Relaxed structures from a DFT study of S on Ag's site at the coherent twin boundary on (111) in Ag (Fm-3m)

They can include metastable forms, forms that only their symmetry keeps from distorting, and reference structures, such as a clean host or a free molecule. Many lattices were held, and may come from another functional. Learned potentials proposed many of the starting structures, and made any amorphous part.

A periodic cell with the fault and a point defect at one site (167 Ag and 1 S atoms), relaxed in r2SCAN:
168
Lattice="8.7106 -5.0291 0 0 10.0582 0 0 0 33.2291" pbc="T T T"
Ag 5.809 -3.354 2.354
Ag 1.453 -0.839 2.359
Ag 4.359 -0.841 2.351
Ag 7.259 -0.834 2.351
Ag 0 1.677 2.359
Ag 2.901 1.675 2.354
Ag 5.803 1.674 2.351
Ag 1.452 4.195 2.351
Ag 4.351 4.188 2.351
Ag 7.258 4.19 2.359
Ag 0 6.708 2.354
Ag 2.908 6.703 2.351
Ag 7.254 -4.188 4.719
Ag 2.912 -1.681 4.722
Ag 5.813 -1.678 4.723
Ag 1.457 0.841 4.719
Ag 4.351 0.834 4.723
Ag 7.257 0.844 4.723
Ag 5.798 3.348 4.722
Ag 0 3.363 4.722
Ag 2.898 3.351 4.723
Ag 1.453 5.873 4.723
Ag 4.36 5.863 4.723
Ag 0 8.376 4.719
Ag 4.354 -2.514 7.103
Ag 7.247 -2.499 7.103
S 0 0 7.103
Ag 2.923 0.003 7.103
Ag 5.807 0 7.103
Ag 1.464 2.53 7.103
Ag 4.357 2.516 7.103
Ag 7.252 2.497 7.103
Ag 0 5.027 7.103
Ag 2.904 5.029 7.103
Ag 5.788 5.032 7.103
Ag 1.459 7.526 7.103
Ag 7.254 -4.188 9.486
Ag 2.912 -1.681 9.483
Ag 5.813 -1.678 9.482
Ag 1.457 0.841 9.486
Ag 4.351 0.834 9.482
Ag 7.257 0.844 9.482
Ag 5.798 3.348 9.483
Ag 0 3.363 9.483
Ag 2.898 3.351 9.482
Ag 1.453 5.873 9.482
Ag 4.36 5.863 9.482
Ag 0 8.376 9.486
Ag 1.453 -0.839 11.846
Ag 0 1.677 11.846
Ag 7.258 4.19 11.846
Ag 5.809 -3.354 11.851
Ag 4.359 -0.841 11.854
Ag 7.259 -0.834 11.854
Ag 2.901 1.675 11.851
Ag 5.803 1.674 11.854
Ag 1.452 4.195 11.854
Ag 4.351 4.188 11.854
Ag 0 6.708 11.851
Ag 2.908 6.703 11.854
Ag 4.357 -2.516 14.221
Ag 7.26 -2.516 14.222
Ag 0 0 14.222
Ag 2.902 -0.001 14.222
Ag 5.807 0 14.227
Ag 1.45 2.513 14.222
Ag 4.353 2.513 14.221
Ag 7.259 2.516 14.222
Ag 0 5.031 14.221
Ag 2.904 5.029 14.227
Ag 5.809 5.028 14.222
Ag 1.451 7.545 14.222
Ag 7.26 -4.191 16.596
Ag 2.903 -1.676 16.595
Ag 5.807 -1.677 16.595
Ag 1.451 0.838 16.596
Ag 4.355 0.839 16.595
Ag 7.26 0.838 16.595
Ag 0 3.352 16.595
Ag 2.904 3.352 16.595
Ag 5.807 3.353 16.595
Ag 1.451 5.867 16.595
Ag 4.356 5.868 16.595
Ag 0 8.383 16.596
Ag 5.807 -3.353 18.969
Ag 1.451 -0.838 18.969
Ag 4.355 -0.836 18.968
Ag 7.257 -0.839 18.968
Ag 0 1.676 18.969
Ag 2.904 1.676 18.969
Ag 5.809 1.676 18.968
Ag 1.453 4.19 18.968
Ag 4.356 4.193 18.968
Ag 7.259 4.191 18.969
Ag 0 6.705 18.969
Ag 2.902 6.705 18.968
Ag 4.355 -2.514 21.34
Ag 7.26 -2.516 21.34
Ag 0 0 21.342
Ag 2.902 0 21.34
Ag 5.807 0 21.34
Ag 1.451 2.513 21.34
Ag 4.356 2.515 21.34
Ag 7.26 2.516 21.34
Ag 0 5.029 21.34
Ag 2.904 5.029 21.34
Ag 5.809 5.029 21.34
Ag 1.451 7.545 21.34
Ag 7.259 -4.191 23.717
Ag 2.902 -1.676 23.717
Ag 5.808 -1.676 23.717
Ag 1.452 0.838 23.717
Ag 4.355 0.837 23.717
Ag 7.258 0.839 23.717
Ag 0 3.351 23.717
Ag 2.902 3.353 23.717
Ag 5.808 3.353 23.717
Ag 1.453 5.868 23.717
Ag 4.356 5.866 23.717
Ag 0 8.382 23.717
Ag 4.355 -2.514 26.095
Ag 7.26 -2.516 26.094
Ag 0 0 26.092
Ag 2.902 0 26.094
Ag 5.807 0 26.094
Ag 1.451 2.513 26.094
Ag 4.356 2.515 26.095
Ag 7.26 2.516 26.094
Ag 0 5.029 26.095
Ag 2.904 5.029 26.094
Ag 5.809 5.029 26.094
Ag 1.451 7.545 26.094
Ag 5.807 -3.353 28.465
Ag 1.451 -0.838 28.466
Ag 4.355 -0.836 28.466
Ag 7.257 -0.839 28.466
Ag 0 1.676 28.466
Ag 2.904 1.676 28.465
Ag 5.809 1.676 28.466
Ag 1.453 4.19 28.466
Ag 4.356 4.193 28.466
Ag 7.259 4.191 28.466
Ag 0 6.705 28.465
Ag 2.902 6.705 28.466
Ag 7.26 -4.191 30.838
Ag 2.903 -1.676 30.839
Ag 5.807 -1.677 30.839
Ag 1.451 0.838 30.838
Ag 4.355 0.839 30.839
Ag 7.26 0.838 30.839
Ag 0 3.352 30.839
Ag 2.904 3.352 30.839
Ag 5.807 3.353 30.839
Ag 1.451 5.867 30.839
Ag 4.356 5.868 30.839
Ag 0 8.383 30.838
Ag 4.357 -2.516 33.213
Ag 7.26 -2.516 33.212
Ag 0 0 33.212
Ag 2.902 -0.001 33.212
Ag 5.807 0 33.207
Ag 1.45 2.513 33.212
Ag 4.353 2.513 33.213
Ag 7.259 2.516 33.212
Ag 0 5.031 33.213
Ag 2.904 5.029 33.207
Ag 5.809 5.028 33.212
Ag 1.451 7.545 33.212

A periodic cell with the fault and a point defect at one site (167 Ag and 1 S atoms), relaxed in r2SCAN:
168
Lattice="8.7106 -5.0291 0 0 10.0582 0 0 0 33.2291" pbc="T T T"
Ag 8.706 -3.35 2.345
Ag 4.367 -0.845 2.346
Ag 2.908 1.679 2.345
Ag 1.452 4.204 2.346
Ag 7.247 4.184 2.346
Ag 1.452 9.214 2.345
Ag 7.267 -0.84 2.352
Ag 5.801 1.67 2.352
Ag 8.708 1.685 2.352
Ag 4.347 4.189 2.352
Ag 2.906 6.714 2.352
Ag 5.813 6.699 2.352
Ag 5.807 -1.676 4.726
Ag 8.703 -1.663 4.727
S 1.452 0.838 4.737
Ag 4.37 0.839 4.727
Ag 7.259 0.838 4.726
Ag 8.703 3.34 4.727
Ag 2.911 3.366 4.727
Ag 5.807 3.353 4.726
Ag 1.452 5.867 4.726
Ag 4.355 5.867 4.726
Ag 7.244 5.868 4.727
Ag 2.911 8.369 4.727
Ag 7.246 -2.507 7.113
Ag 2.91 -0.004 7.115
Ag 5.802 0.004 7.104
Ag 8.709 -0.007 7.104
Ag 1.452 2.522 7.115
Ag 4.368 2.522 7.113
Ag 7.265 2.517 7.104
Ag 2.905 5.023 7.104
Ag 5.812 5.034 7.104
Ag 8.704 5.025 7.115
Ag 1.452 7.529 7.113
Ag 4.349 7.546 7.104
Ag 7.261 -4.189 9.478
Ag 2.901 -1.675 9.478
Ag 5.803 -1.674 9.489
Ag 1.452 0.838 9.473
Ag 4.353 0.84 9.478
Ag 7.259 0.838 9.479
Ag -0.001 3.35 9.478
Ag 2.904 3.35 9.478
Ag 5.811 3.355 9.489
Ag 1.452 5.863 9.489
Ag 4.355 5.867 9.479
Ag 0.003 8.383 9.478
Ag 5.81 -3.355 11.851
Ag 1.452 -0.836 11.851
Ag 4.354 -0.838 11.851
Ag 7.262 -0.84 11.851
Ag 0.002 1.675 11.851
Ag 2.901 1.675 11.851
Ag 5.804 1.675 11.851
Ag 1.452 4.19 11.851
Ag 4.352 4.189 11.851
Ag 7.26 4.192 11.851
Ag 0 6.709 11.851
Ag 2.904 6.709 11.851
Ag 4.357 -2.514 14.222
Ag 7.26 -2.515 14.225
Ag 0.001 0.001 14.226
Ag 2.903 0.001 14.226
Ag 5.808 -0.001 14.222
Ag 1.452 2.513 14.226
Ag 4.354 2.514 14.225
Ag 7.258 2.515 14.222
Ag 0.001 5.03 14.222
Ag 2.903 5.03 14.222
Ag 5.807 5.028 14.222
Ag 1.452 7.545 14.225
Ag 7.258 -4.191 16.596
Ag 2.904 -1.677 16.596
Ag 5.807 -1.676 16.597
Ag 1.452 0.838 16.6
Ag 4.356 0.838 16.596
Ag 7.259 0.838 16.594
Ag 0 3.353 16.596
Ag 2.904 3.353 16.596
Ag 5.807 3.353 16.597
Ag 1.452 5.867 16.597
Ag 4.355 5.867 16.594
Ag 0 8.381 16.596
Ag 5.807 -3.353 18.968
Ag 1.452 -0.837 18.97
Ag 4.353 -0.837 18.969
Ag 7.259 -0.838 18.968
Ag 0.001 1.676 18.97
Ag 2.903 1.676 18.97
Ag 5.807 1.676 18.968
Ag 1.452 4.189 18.969
Ag 4.355 4.192 18.968
Ag 7.261 4.192 18.969
Ag -0.001 6.705 18.968
Ag 2.904 6.705 18.968
Ag 4.354 -2.515 21.341
Ag 7.259 -2.514 21.34
Ag 0 0 21.341
Ag 2.903 0 21.341
Ag 5.807 0.001 21.341
Ag 1.452 2.514 21.341
Ag 4.356 2.515 21.34
Ag 7.26 2.514 21.341
Ag -0.001 5.028 21.341
Ag 2.904 5.028 21.341
Ag 5.808 5.03 21.341
Ag 1.452 7.543 21.34
Ag 7.261 -4.191 23.717
Ag 2.903 -1.675 23.717
Ag 5.807 -1.676 23.719
Ag 1.452 0.838 23.716
Ag 4.353 0.838 23.717
Ag 7.259 0.838 23.718
Ag 0.001 3.351 23.717
Ag 2.902 3.351 23.717
Ag 5.807 3.353 23.719
Ag 1.452 5.867 23.719
Ag 4.355 5.867 23.718
Ag 0.001 8.384 23.717
Ag 7.259 -2.515 26.092
Ag 0 0 26.092
Ag 2.903 0 26.092
Ag 5.807 0.002 26.093
Ag 8.709 -0.001 26.093
Ag 1.452 2.514 26.092
Ag 4.355 2.514 26.092
Ag 7.261 2.514 26.093
Ag 2.905 5.028 26.093
Ag 5.808 5.031 26.093
Ag 1.452 7.544 26.092
Ag 4.354 7.543 26.093
Ag 5.808 -3.352 28.465
Ag 1.452 -0.837 28.464
Ag 4.355 -0.838 28.465
Ag 7.258 -0.839 28.465
Ag 0.001 1.676 28.464
Ag 2.903 1.676 28.464
Ag 5.806 1.677 28.465
Ag 1.452 4.19 28.465
Ag 4.356 4.19 28.465
Ag 7.259 4.191 28.465
Ag 0.001 6.706 28.465
Ag 2.902 6.706 28.465
Ag 7.261 -4.192 30.839
Ag 2.904 -1.674 30.839
Ag 5.809 -1.677 30.84
Ag 1.452 0.838 30.839
Ag 4.354 0.837 30.839
Ag 7.259 0.838 30.832
Ag 0.002 3.352 30.839
Ag 2.902 3.352 30.839
Ag 5.805 3.352 30.84
Ag 1.452 5.87 30.84
Ag 4.355 5.867 30.832
Ag 0 8.384 30.839
Ag 4.36 -2.518 33.206
Ag 7.261 -2.516 33.208
Ag -0.001 0 33.214
Ag 2.904 0 33.214
Ag 5.812 -0.003 33.206
Ag 1.452 2.516 33.214
Ag 4.353 2.513 33.208
Ag 7.254 2.512 33.206
Ag 0 5.035 33.206
Ag 2.904 5.035 33.206
Ag 5.802 5.026 33.206
Ag 1.452 7.547 33.208

A periodic cell with the fault and a point defect at one site (167 Ag and 1 S atoms), relaxed in r2SCAN:
168
Lattice="8.7106 -5.0291 0 0 10.0582 0 0 0 33.2291" pbc="T T T"
Ag 5.807 -3.353 2.354
Ag 8.695 -3.353 2.354
Ag 4.363 -0.852 2.354
Ag 7.259 -0.838 2.354
S 2.904 1.676 2.354
Ag 5.823 1.676 2.354
Ag 1.444 4.204 2.354
Ag 4.363 4.204 2.354
Ag 7.259 4.191 2.354
Ag 0 6.705 2.354
Ag 2.904 6.705 2.354
Ag 1.444 9.206 2.354
Ag 7.264 -4.186 4.728
Ag 5.8 -1.674 4.728
Ag 8.7 -1.67 4.734
Ag 1.446 0.835 4.737
Ag 4.361 0.835 4.737
Ag 7.254 0.843 4.728
Ag 2.904 3.359 4.737
Ag 5.818 3.359 4.734
Ag 1.45 5.86 4.728
Ag 4.357 5.86 4.728
Ag 0.007 8.384 4.728
Ag 2.904 8.369 4.734
Ag 7.254 -2.512 7.106
Ag 0.001 0.001 7.105
Ag 2.904 -0.001 7.1
Ag 5.806 0.001 7.105
Ag 8.707 0.003 7.106
Ag 1.451 2.515 7.1
Ag 4.356 2.515 7.1
Ag 7.263 2.517 7.106
Ag 2.904 5.028 7.105
Ag 5.811 5.032 7.106
Ag 1.451 7.539 7.106
Ag 4.356 7.539 7.106
Ag 7.262 -4.191 9.48
Ag 2.904 -1.675 9.475
Ag 5.805 -1.674 9.48
Ag 1.454 0.839 9.478
Ag 4.353 0.839 9.478
Ag 7.256 0.838 9.48
Ag 0.001 3.352 9.475
Ag 2.904 3.351 9.478
Ag 5.806 3.352 9.475
Ag 1.453 5.864 9.48
Ag 4.354 5.864 9.48
Ag 0.002 8.384 9.48
Ag 5.807 -3.353 11.848
Ag 0 6.705 11.848
Ag 1.453 -0.837 11.852
Ag 4.354 -0.837 11.852
Ag 7.26 -0.839 11.851
Ag 0.002 1.677 11.852
Ag 2.904 1.676 11.852
Ag 5.805 1.677 11.852
Ag 1.452 4.189 11.852
Ag 4.355 4.189 11.852
Ag 7.258 4.19 11.851
Ag 2.904 6.706 11.851
Ag 4.356 -2.514 14.223
Ag 7.259 -2.516 14.223
Ag 0.001 0 14.224
Ag 2.904 0.001 14.225
Ag 5.806 0 14.224
Ag 1.453 2.514 14.225
Ag 4.355 2.514 14.225
Ag 7.259 2.514 14.223
Ag 0.001 5.03 14.223
Ag 2.904 5.028 14.224
Ag 5.806 5.03 14.223
Ag 1.451 7.544 14.223
Ag 7.259 -4.19 16.595
Ag 2.904 -1.674 16.595
Ag 5.806 -1.677 16.595
Ag 1.452 0.838 16.597
Ag 4.355 0.838 16.597
Ag 7.259 0.839 16.595
Ag 0.002 3.352 16.595
Ag 2.904 3.352 16.597
Ag 5.805 3.352 16.595
Ag 1.451 5.867 16.595
Ag 4.356 5.867 16.595
Ag 0.001 8.381 16.595
Ag 5.807 -3.353 18.969
Ag 1.452 -0.838 18.969
Ag 4.355 -0.838 18.969
Ag 7.259 -0.838 18.969
Ag 0 1.676 18.969
Ag 2.904 1.676 18.969
Ag 5.807 1.676 18.969
Ag 1.452 4.191 18.969
Ag 4.355 4.191 18.969
Ag 7.259 4.191 18.969
Ag 0 6.705 18.969
Ag 2.904 6.706 18.969
Ag 4.356 -2.514 21.341
Ag 7.259 -2.515 21.341
Ag 0.002 0.001 21.341
Ag 2.904 0.001 21.34
Ag 5.805 0.001 21.341
Ag 1.452 2.514 21.34
Ag 4.355 2.514 21.34
Ag 7.259 2.514 21.341
Ag 0.001 5.03 21.341
Ag 2.904 5.027 21.341
Ag 5.806 5.03 21.341
Ag 1.451 7.544 21.341
Ag 7.259 -4.19 23.718
Ag 2.904 -1.675 23.716
Ag 5.806 -1.677 23.718
Ag 1.452 0.838 23.717
Ag 4.355 0.838 23.717
Ag 7.259 0.839 23.718
Ag 0.001 3.352 23.716
Ag 2.904 3.352 23.717
Ag 5.806 3.352 23.716
Ag 1.451 5.867 23.718
Ag 4.356 5.867 23.718
Ag 0.001 8.381 23.718
Ag 4.354 -2.515 26.094
Ag 7.259 -2.514 26.094
Ag 0.001 0 26.093
Ag 2.904 0 26.093
Ag 5.807 0 26.093
Ag 1.452 2.514 26.093
Ag 4.355 2.514 26.093
Ag 7.258 2.515 26.094
Ag -0.001 5.028 26.094
Ag 2.904 5.028 26.093
Ag 5.808 5.028 26.094
Ag 1.453 7.544 26.094
Ag 5.807 -3.353 28.461
Ag 1.452 -0.837 28.466
Ag 4.355 -0.837 28.466
Ag 7.26 -0.839 28.468
Ag 0.001 1.676 28.466
Ag 2.904 1.676 28.465
Ag 5.806 1.676 28.466
Ag 1.453 4.19 28.466
Ag 4.354 4.19 28.466
Ag 7.258 4.19 28.468
Ag 0 6.705 28.461
Ag 2.904 6.707 28.468
Ag 2.904 -1.674 30.837
Ag 5.811 -1.679 30.835
Ag 1.451 0.838 30.84
Ag 4.356 0.838 30.84
Ag 7.263 0.836 30.835
Ag 0.002 3.352 30.837
Ag 2.904 3.353 30.84
Ag 5.805 3.352 30.837
Ag 8.707 3.35 30.835
Ag 1.451 5.872 30.835
Ag 4.356 5.872 30.835
Ag 7.255 5.865 30.835
Ag 4.357 -2.507 33.209
Ag 7.264 -2.52 33.209
Ag 2.904 -0.007 33.199
Ag 5.818 -0.006 33.202
Ag 1.446 2.518 33.199
Ag 4.361 2.518 33.199
Ag 7.254 2.509 33.209
Ag 0.007 5.027 33.209
Ag 2.904 5.042 33.202
Ag 5.8 5.027 33.209
Ag 8.7 5.023 33.202
Ag 1.45 7.551 33.209

A periodic cell with the fault and a point defect at one site (167 Ag and 1 S atoms), relaxed in r2SCAN:
168
Lattice="8.7106 -5.0291 0 0 10.0582 0 0 0 33.2291" pbc="T T T"
Ag 5.797 -3.347 2.361
Ag 1.457 -0.841 2.365
Ag 4.35 -0.833 2.355
Ag 7.257 -0.845 2.355
Ag 0 1.683 2.365
Ag 2.913 1.682 2.361
Ag 5.814 1.678 2.355
Ag 1.453 4.184 2.355
Ag 4.36 4.196 2.355
Ag 7.253 4.188 2.365
Ag 0 6.694 2.361
Ag 2.897 6.707 2.355
Ag 7.259 -4.191 4.724
Ag 2.902 -1.675 4.727
Ag 5.803 -1.674 4.729
Ag 1.452 0.838 4.724
Ag 4.359 0.84 4.729
Ag 7.259 0.834 4.729
Ag 0 3.351 4.727
Ag 2.907 3.355 4.729
Ag 5.809 3.354 4.727
Ag 1.452 5.863 4.729
Ag 4.351 5.869 4.729
Ag 0 8.381 4.724
Ag 4.353 -2.513 7.1
Ag 7.258 -2.516 7.102
Ag 0 0 7.104
Ag 2.902 0.001 7.102
Ag 5.807 0 7.106
Ag 1.452 2.513 7.102
Ag 4.357 2.516 7.1
Ag 7.261 2.515 7.102
Ag 0 5.027 7.1
Ag 2.904 5.029 7.106
Ag 5.808 5.03 7.102
Ag 1.45 7.544 7.102
Ag 7.259 -4.191 9.48
Ag 2.902 -1.675 9.478
Ag 5.806 -1.677 9.478
Ag 1.451 0.838 9.48
Ag 4.355 0.84 9.478
Ag 7.26 0.837 9.478
Ag 0 3.351 9.478
Ag 2.905 3.352 9.478
Ag 5.809 3.354 9.478
Ag 1.451 5.867 9.478
Ag 4.355 5.869 9.478
Ag 0 8.382 9.48
Ag 5.807 -3.353 11.852
Ag 1.451 -0.838 11.852
Ag 4.355 -0.836 11.851
Ag 7.257 -0.84 11.851
Ag 0 1.676 11.852
Ag 2.903 1.676 11.852
Ag 5.809 1.676 11.851
Ag 1.453 4.19 11.851
Ag 4.356 4.193 11.851
Ag 7.259 4.191 11.852
Ag 0 6.706 11.852
Ag 2.902 6.705 11.851
Ag 4.355 -2.514 14.222
Ag 7.26 -2.516 14.224
Ag 0 0 14.224
Ag 2.902 0 14.224
Ag 5.807 0 14.223
Ag 1.451 2.513 14.224
Ag 4.356 2.515 14.222
Ag 7.26 2.516 14.224
Ag 0 5.029 14.222
Ag 2.904 5.029 14.223
Ag 5.809 5.029 14.224
Ag 1.451 7.545 14.224
Ag 7.259 -4.191 16.596
Ag 2.903 -1.676 16.596
Ag 5.808 -1.676 16.595
Ag 1.451 0.838 16.596
Ag 4.355 0.837 16.595
Ag 7.258 0.839 16.595
Ag 0 3.352 16.596
Ag 2.902 3.353 16.595
Ag 5.808 3.353 16.596
Ag 1.453 5.868 16.595
Ag 4.356 5.866 16.595
Ag 0 8.382 16.596
Ag 5.809 -3.354 18.969
Ag 1.451 -0.838 18.968
Ag 4.356 -0.837 18.969
Ag 7.258 -0.838 18.969
Ag 0 1.676 18.968
Ag 2.901 1.675 18.969
Ag 5.808 1.676 18.969
Ag 1.453 4.191 18.969
Ag 4.355 4.192 18.969
Ag 7.259 4.191 18.968
Ag 0 6.708 18.969
Ag 2.903 6.705 18.969
Ag 4.356 -2.515 21.339
Ag 7.259 -2.514 21.34
Ag 0 0 21.339
Ag 2.904 0 21.34
Ag 5.807 0 21.342
Ag 1.451 2.515 21.34
Ag 4.355 2.514 21.339
Ag 7.258 2.515 21.34
Ag 0 5.03 21.339
Ag 2.904 5.029 21.342
Ag 5.807 5.029 21.34
Ag 1.452 7.544 21.34
Ag 7.26 -4.191 23.717
Ag 2.903 -1.676 23.718
Ag 5.808 -1.677 23.718
Ag 1.451 0.838 23.717
Ag 4.354 0.838 23.718
Ag 7.259 0.839 23.718
Ag 0 3.353 23.718
Ag 2.903 3.352 23.718
Ag 5.807 3.353 23.718
Ag 1.451 5.868 23.718
Ag 4.356 5.867 23.718
Ag 0 8.383 23.717
Ag 4.357 -2.515 26.096
Ag 7.26 -2.515 26.095
Ag 0 0 26.094
Ag 2.902 -0.001 26.095
Ag 5.807 0 26.09
Ag 1.45 2.514 26.095
Ag 4.354 2.514 26.096
Ag 7.259 2.516 26.095
Ag 0 5.031 26.096
Ag 2.904 5.029 26.09
Ag 5.808 5.028 26.095
Ag 1.452 7.545 26.095
Ag 5.809 -3.354 28.465
Ag 1.452 -0.838 28.468
Ag 4.359 -0.84 28.463
Ag 7.259 -0.834 28.463
Ag 0 1.677 28.468
Ag 2.902 1.675 28.465
Ag 5.803 1.674 28.463
Ag 1.452 4.195 28.463
Ag 4.351 4.189 28.463
Ag 7.258 4.191 28.468
Ag 0 6.707 28.465
Ag 2.907 6.703 28.463
Ag 7.253 -4.188 30.828
Ag 2.913 -1.682 30.831
Ag 5.814 -1.678 30.837
Ag 1.457 0.841 30.828
Ag 4.35 0.833 30.837
Ag 7.257 0.845 30.837
Ag 5.797 3.347 30.831
Ag 0 3.364 30.831
Ag 2.897 3.351 30.837
Ag 1.453 5.874 30.837
Ag 4.36 5.862 30.837
Ag 0 8.375 30.828
Ag 4.355 -2.515 33.21
Ag 7.251 -2.501 33.21
S 0 0 33.211
Ag 2.919 0 33.21
Ag 5.807 0 33.211
Ag 1.459 2.528 33.21
Ag 4.355 2.515 33.21
Ag 7.251 2.501 33.21
Ag 0 5.029 33.21
Ag 2.904 5.029 33.211
Ag 5.792 5.029 33.21
Ag 1.46 7.53 33.21
